Calculations on Cr3B7O13Br (F-43c) with r2SCAN+U yield a Θ$_{CW}$ of -56 K.

Calculations on SnTaV3O12 (R3c) with DFT-r2SCAN yield a volume per atom of 16.9 Å3/atom.

With r2SCAN+U, we obtain for FeTi$_3$V$_2$(PO$_4$)$_6$ (R3, rhombohedral) a net magnetization of 0.26 T.

With DFT-HSE06, we obtain for ordered SiSe$_{1.5}$S$_{0.5}$ (Cm, monoclinic) a calculated minimum vertical gap between the valence and conduction bands of 3.15 eV and a calculated band gap including spin-orbit coupling of 2.89 eV.

Calculations on Ca$_2$CoNb$_2$O$_8$ (C2/c, monoclinic) with r2SCAN+U yield a net magnetization of 0.22 T.

With DFT-r2SCAN, we obtain for TiNiRuIr (Pmmm, orthorhombic) an avg. Im ε$_{inter}$ for λ from 800 to 2500 nm of 44.

Calculations on Y$_3$PtAl$_3$Si$_2$ (P$\bar{6}$2m, hexagonal) with DFT-r2SCAN yield a main component V$_{zz}$ of the EFG tensor at Si of -3.80 ×10²¹ V/m² and a η$_Q$(Si) of 0.00.

Calculations on AgCuO2 (C2) with r2SCAN+U yield a hull distance of 36 meV/atom and a volumetric mass density of 6.75 g/cc.

Calculations on Cr$_3$Al$_8$ (C2/m, monoclinic) with DFT-r2SCAN yield an average atomic basin volume of chromium from Bader analysis of 15.6 Å3 and an average atomic basin volume of aluminum from Bader analysis of 14.5 Å3.

With r2SCAN+U, we obtain for K$_2$FePuO$_6$ (Fm$\bar{3}$m, cubic) a Fe spin moment magnitude (with SOC) of 3.91 μB, a Pu spin moment magnitude (with SOC) of 1.47 μB and a net spin magnetic moment including spin–orbit interaction of 5.93 μB per formula unit.

With r2SCAN+rVV10, we obtain for ordered Ba$_{0.25}$Sr$_{0.5}$Ca$_{0.25}$S (P2/m, monoclinic) a hydrostatic pressure coefficient of the energy gap of -39.5 meV/GPa, a calculated dE_g/d ln V of 2.12 eV, a calculated logarithmic volume derivative of the minimum direct bandgap of 2.12 eV and an inverse volume compressibility of 53.6 GPa.

With DFT-r2SCAN, we obtain for Ba$_2$NbOS$_3$ (Immm, orthorhombic) a 3p-projected electron count per S site in the occupied bands of 5.0 and an occupied S 3p band centre relative to E$_F$ of -3.03 eV.

With DFT-r2SCAN, we obtain for BaZnPb (P6$_3$/mmc, hexagonal) a color coordinate L* of 71, an a* of 11, a colour coordinate b* of -2 and a CIE 1976 a,b chroma of 11.

Calculations on Rb3MgF6 (I4/m) with DFT-HSE06 yield a size of the largest magnetic moment inside any fluorine atomic sphere of 0.25 μB.

Calculations on B27-TiB with DFT-r2SCAN yield an imaginary part of the dielectric constant due to interband transitions at 3 eV of 15 and an imaginary part of the dielectric constant due to interband transitions at 5 eV of 11.

With DFT-r2SCAN, we obtain for BaPt$_2$BiAs (P2$_1$/m, monoclinic) an unscreened Drude plasma frequency ħω_p of 3.46 eV, a minimum Drude plasma frequency over polarization directions of 2.55 eV, a first (lowest) plasmon energy of 11.84 eV, a −ε′/ε″ (633 nm) of 0.12, a solar absorptance at zero transmittance of 47 % and a fraction of daylight transmitted by a 10-nm-thick film of 40 %.

Calculations on Ta2NiSi (Amm2) with DFT-r2SCAN yield a DOS(E$_F$) of 0.69 per eV per atom.

With DFT-r2SCAN, we obtain for Dy$_6$Ni$_2$Ga (Immm, orthorhombic) a ħω_p of 1.88 eV, an rms Fermi velocity ⟨v_F²⟩^(1/2) of 1.97 ×10⁵ m/s, a product of resistivity and mean free path of 30.3 ×10⁻¹⁶ Ω m², a plasma frequency along the direction where it is lowest of 1.55 eV, a maximum plasma energy ħω_p of 2.15 eV and a resistivity scaling figure of merit ρλ for the best axis of 23.7 ×10⁻¹⁶ Ω m².

Calculations on MgNi$_2$PdN (P4/mmm, tetragonal) with DFT-r2SCAN yield a formation energy of -0.27 eV atom⁻¹.

Calculations on Ba$_8$BiSb$_3$I$_4$ (R$\bar{3}$m, rhombohedral) with r2SCAN+rVV10 yield a 5s-projected electron count per Sb site in the occupied bands of 1.8, a mean energy of the filled antimony 5s states measured from the valence band edge of -7.33 eV, a 5p-projected electron count per Sb site in the occupied bands of 5.0, a mean energy of the filled antimony 5p states measured from the valence band edge of -0.49 eV, a 5p-projected electron count per I site in the occupied bands of 5.7 and a mean energy of the filled iodine 5p states measured from the valence band edge of -3.79 eV.

With DFT-r2SCAN, we obtain for LaMg$_3$Pt (P2$_1$/m, monoclinic) a volume-normalised absorption cross-section of a small spherical particle in water over 400–700 nm of 22 μm²/μm³ and a volume-normalised absorption cross-section of a small spherical particle in water over 700–1350 nm of 4.4 μm²/μm³.

Calculations on BaZnSi (P63/mmc) with DFT-r2SCAN yield an ε′(633 nm) of 3.0 and an Im(ε) at 633 nm of 11.

With DFT-r2SCAN, we obtain for Ir$_3$Cu (R$\bar{3}$m, rhombohedral) an elastic modulus c$_{11}$ of 613 GPa, an elastic modulus c$_{12}$ of 191 GPa, an elastic modulus c$_{13}$ of 167 GPa, an elastic modulus c$_{33}$ of 539 GPa, an elastic modulus c$_{44}$ of 126 GPa and an elastic modulus c$_{14}$ of 35.0 GPa.

With r2SCAN+rVV10, we obtain for PdReCl$_6$ (C2/m, monoclinic) a m$_e$* (DOS) of 5.0 mₑ, an effective DOS N$_c$ (T = 300 K) of 2.8e+20 cm⁻³, an energy separation to the next conduction band of the same spin of 0.00 eV, an effective mass of a hole (m*$_h$) of 3.2 mₑ, a density-of-states mass m$_d$* for holes of 5.8 mₑ and a valence-band effective DOS at 300 K of 3.5e+20 cm⁻³.